Simulation summary

formula  symmetry  theory  result
monoclinic ZnMnO₅P  No. 15  hybrid DFT (HSE06)  largest magnitude of the magnetisation integrated over one Mn-centred atomic sphere 3.28 μB
PaZrSe4  C2/m  hybrid DFT (HSE06)  largest magnitude of the magnetisation integrated over one Pa-centred atomic sphere 0.92 μB
scacchite (MnCl2)  R-3m  hybrid DFT (HSE06)  largest magnitude of the magnetisation integrated over one Mn-centred atomic sphere 4.51 μB
TlCrGe2Br8  P-3  hybrid DFT (HSE06)  largest magnitude of the magnetisation integrated over one Cr-centred atomic sphere 2.90 μB
orthorhombic Ti₆CoN₄  No. 63  hybrid DFT (HSE06)  largest magnitude of the magnetisation integrated over one Co-centred atomic sphere 1.50 μB; largest magnitude of the magnetisation integrated over one Ti-centred atomic sphere 0.18 μB
La4MgMo2O12  P-1  hybrid DFT (HSE06)  largest magnitude of the magnetisation integrated over one Mo-centred atomic sphere 0.48 μB
tetragonal MoCs₂I₅Br  No. 107  hybrid DFT (HSE06)  largest magnitude of the magnetisation integrated over one Mo-centred atomic sphere 1.76 μB
monoclinic ScPtSr₂O₆  No. 12  hybrid DFT (HSE06)  largest magnitude of the magnetisation integrated over one Pt-centred atomic sphere 0.38 μB; largest magnitude of the magnetisation integrated over one O-centred atomic sphere 0.12 μB